DFT results

Crystal & System & Theory & Remark & Mean length of the O atom's bonds to the host (in the third atomic layer (a fourfold site)) [Å] & Mean length of the O atom's bonds to the host (in the third atomic layer (a threefold site next to one anion)) [Å] & Average bond length between O and its host neighbors in the fifth atomic layer [angstrom] \\
\hline
clean (001) surface of GaAs in the β2(2×4) structure & neutral O atom on As's site, 2.55 nm² simulation cell & r2SCAN+rVV10 & includes a rearrangement of the surface; the dopant has lost some of that site's bonds & 1.97 & 1.81 & 1.97 \\